Sr2Ag2SeTeF2 (P4mm), K_Sr (site 1 of 2), 1 in every 8 substituted by r²SCAN → substitution energy 2.55 eV
CsBeBr3 (C2/m), Te_Br (5-fold site), 1 in every 24 substituted by WC (remark: doubtful: it includes the strain energy of another functional's geometry) → substitution energy 3.03 eV
CoSn2 (I4/mcm), Ta_Co, 1 in every 8 substituted by HSE → substitution energy 0.10 eV
permingeatite (Cu3SbSe4), Ca_Sb, 1 in every 4 substituted by GAM (remark: doubtful: it includes the strain energy of another functional's geometry) → substitution energy -1.22 eV
NbMo3Se6Te2 (P3m1), P_Te (site 1 of 2), 1 in every 8 substituted by r²SCAN-L (remark: doubtful: it includes the strain energy of another functional's geometry) → substitution energy 0.41 eV
TaPd2 (Immm), Cr_Pd, 1 in every 18 substituted by r²SCAN+rVV10 (remark: doubtful: it includes the strain energy of another functional's geometry) → substitution energy 1.47 eV
Zr3Zn3N (Fd-3m), Zr-site vanadium, 1 in every 12 substituted by GGA-PBEsol → substitution energy 1.08 eV
Mn7Co (Fm-3m), Cu_Co, 1 in every 4 substituted by GGA-PBEsol → substitution energy 0.92 eV
MgLa2Pd3As4 (P-4m2), Li_Mg, 1 in every 4 substituted by r²SCAN → substitution energy -0.36 eV
InGa4BAs6 (P-4m2), Sn_In, 1 in every 4 substituted by GGA-PBEsol → substitution energy 0.69 eV
Ga5AlP4As2 (Pm), N_P (site 1 of 4), 1 in every 8 substituted by r²SCAN+D3(BJ) → substitution energy 1.28 eV
ordered InTe0.5Se0.25S0.25 (R3m), Sn_In (site 1 of 4), 1 in every 16 substituted by HSE06+D3(BJ) (remark: doubtful: it includes the strain energy of another functional's geometry) → substitution energy 1.25 eV
InAs, C_As, 1 in every 16 substituted by r²SCAN (remark: doubtful) → substitution energy 3.30 eV
BaScAgS2Se (Cmcm), Cd_Ag, 1 in every 6 substituted by GGA-PBEsol (remark: doubtful) → substitution energy 0.40 eV
RhCo7 (Fm-3m), Pt substituting for Rh, 1 in 4 by PET-OMat-S (machine-learned potential) → substitution energy -0.36 eV
ordered SrMg0.25Zn0.75 (Pmm2), Ca_Sr (next to 7 Zn), 1 in every 16 substituted by HSE → substitution energy -0.01 eV
Cu11In9 (P2/m), Zn_In (site 1 of 5), 1 in every 18 substituted by HSE → substitution energy -0.20 eV
TiTaMo2 (P4/mmm), Nb_Ta, 1 in every 8 substituted by GGA-PBEsol → substitution energy 0.08 eV
MgInGaO4 (Imma), Si_In, 1 in every 4 substituted by SevenNet-l3i5 (machine-learned potential) → substitution energy -1.64 eV
Ir2ZnGa (Fm-3m), Sn substituting for Ga, 1 in 8 by r²SCAN → substitution energy 0.80 eV
Ba2MgAl3Ge4 (C222), Pb_Al (5-fold site), 1 in every 9 substituted by HSE → substitution energy 0.93 eV
Ba2AgIn7 (C222), Zn_In (site 1 of 5), 1 in every 21 substituted by PET-OMat-S (machine-learned potential) → substitution energy 0.14 eV
Cr3Ge (Pm-3n), Au_Cr, 1 in every 24 substituted by PET-OMat-S (machine-learned potential) → substitution energy 2.48 eV
A15 V3Al, Ir_Al, 1 in every 8 substituted by HSE (remark: doubtful: it includes the strain energy of another functional's geometry) → substitution energy -1.67 eV